PuCuPF (space group No. 129) was studied in r²SCAN, where its first-neighbor distance r(Cu–P) equals 2.39 angstrom and its first-neighbor distance r(Pu–F) equals 2.51 angstrom.

ordered Ba0.5Sr0.5In (space group No. 225) was studied in r²SCAN, where its first-neighbor distance r(Ba–In) equals 3.61 angstrom and its first-neighbor distance r(Sr–In) equals 3.61 angstrom.

LuPdAl (space group No. 189) was studied in r²SCAN, where its first-neighbor distance r(Pd–Al) equals 2.60 angstrom and its first-neighbor distance r(Lu–Pd) equals 2.89 angstrom.

Y3ScCSb2 (space group No. 71) was studied in r²SCAN, where its first-neighbor distance r(Sc–C) equals 2.25 angstrom, its first-neighbor distance r(Y–C) equals 2.37 angstrom and its first-neighbor distance r(Y–Sb) equals 3.15 angstrom.

Within r²SCAN, Mg8CuAu2 (space group No. 12) is found to have a first-neighbor distance r(Mg–Cu) of 2.66 angstrom and a first-neighbor distance r(Mg–Au) of 2.73 angstrom.

C26H30N2NiO4P2S4 (space group No. 2) was studied in r2SCAN+rVV10, where its first-neighbor distance r(N–Ni) equals 2.09 angstrom.

Within r²SCAN, CsLu2F8 (space group No. 65) is found to have a first-neighbor distance r(F–F) of 1.93 angstrom, a first-neighbor distance r(Lu–F) of 2.17 angstrom and a first-neighbor distance r(Cs–F) of 3.03 angstrom.

Within r²SCAN, YPd2Au5 (space group No. 55) is found to have a first-neighbor distance r(Pd–Au) of 2.87 angstrom, a first-neighbor distance r(Au–Au) of 2.89 angstrom and a first-neighbor distance r(Y–Au) of 2.92 angstrom.

CaNi4AsP2 (space group No. 123) was studied in r²SCAN, where its first-neighbor distance r(Ni–P) equals 2.24 angstrom, its first-neighbor distance r(Ni–As) equals 2.37 angstrom and its first-neighbor distance r(Ca–P) equals 2.99 angstrom.

Within r²SCAN, MgRhPt (space group No. 74) is found to have a first-neighbor distance r(Rh–Rh) of 2.57 angstrom, a first-neighbor distance r(Rh–Pt) of 2.60 angstrom and a first-neighbor distance r(Mg–Pt) of 3.01 angstrom.

ScHf3Fe4 (space group No. 166) was studied in r²SCAN, where its first-neighbor distance r(Hf–Fe) equals 2.67 angstrom and its first-neighbor distance r(Sc–Fe) equals 2.71 angstrom.

Na2TiF5 (space group No. 14) was studied in r2SCAN+U, where its first-neighbor distance r(Ti–F) equals 1.90 angstrom and its first-neighbor distance r(Na–F) equals 2.23 angstrom.

Within r²SCAN, ordered Ba0.5Sr0.5Sn (space group No. 38) is found to have a first-neighbor distance r(Sn–Sn) of 2.97 angstrom, a first-neighbor distance r(Ba–Sn) of 3.55 angstrom and a first-neighbor distance r(Sr–Sn) of 3.55 angstrom.

Within r2SCAN+U, Ag2CuBrCl3 (space group No. 166) is found to have a first-neighbor distance r(Cu–Cl) of 2.28 angstrom, a first-neighbor distance r(Cu–Br) of 2.46 angstrom and a first-neighbor distance r(Ag–Cl) of 2.71 angstrom.

Within r2SCAN+rVV10, RbTbSnBr6 (space group P312) is found to have a first-neighbor distance r(Tb–Br) of 2.81 angstrom, a first-neighbor distance r(Sn–Br) of 2.96 angstrom and a first-neighbor distance r(Rb–Br) of 3.37 angstrom.

Within r²SCAN, Ni2GeSi (space group Pmc21) is found to have a first-neighbor distance r(Ni–Si) of 2.27 angstrom and a first-neighbor distance r(Ni–Ge) of 2.32 angstrom.

Within r2SCAN+rVV10, CaCuCl3 (space group C2/c) is found to have a first-neighbor distance r(Cu–Cl) of 2.25 angstrom and a first-neighbor distance r(Ca–Cl) of 2.71 angstrom.

ZrTiCSe (space group No. 186) was studied in r²SCAN, where its first-neighbor distance r(Ti–C) equals 2.21 angstrom, its first-neighbor distance r(Zr–C) equals 2.31 angstrom and its first-neighbor distance r(Ti–Se) equals 2.65 angstrom.

Within r²SCAN, Ba2CrNpS6 (space group No. 12) is found to have a first-neighbor distance r(Cr–S) of 2.41 angstrom, a first-neighbor distance r(Np–S) of 2.55 angstrom and a first-neighbor distance r(Ba–S) of 3.17 angstrom.

Within r²SCAN, CaZn3Al (space group No. 107) is found to have a first-neighbor distance r(Zn–Al) of 2.51 angstrom, a first-neighbor distance r(Zn–Zn) of 2.54 angstrom and a first-neighbor distance r(Ca–Zn) of 3.21 angstrom.

Within r2SCAN+rVV10, C6H8AgIN2 (space group No. 2) is found to have a first-neighbor distance r(N–H) of 1.02 angstrom, a first-neighbor distance r(C–H) of 1.08 angstrom, a first-neighbor distance r(C–N) of 1.34 angstrom, a first-neighbor distance r(Ag–N) of 2.33 angstrom and a first-neighbor distance r(Ag–I) of 2.82 angstrom.

Within r²SCAN, Ce2RhN3 (space group No. 71) is found to have a first-neighbor distance r(Rh–N) of 1.96 angstrom and a first-neighbor distance r(Ce–N) of 2.27 angstrom.

Within r2SCAN+rVV10, Ac2TeS2 (space group P-3m1) is found to have a first-neighbor distance r(Ac–S) of 2.93 angstrom and a first-neighbor distance r(Ac–Te) of 3.53 angstrom.

Fr2ThO3 (space group No. 12) was studied in r²SCAN, where its first-neighbor distance r(Th–O) equals 2.36 angstrom and its first-neighbor distance r(Fr–O) equals 2.89 angstrom.